Computed values

| crystal | system | theory | d_TS(O–H) of the bond cleaved in the reaction [Å] | minimum possible magnitude of the transition state's imaginary frequency [1/cm] |
|---|---|---|---|---|
| W (110), bare | reaction HCOOH → O2CH* + H* (by O-H scission), simulation cell cross-section 1.13 nm² | r2SCAN+rVV10 | 1.25 | 1370 |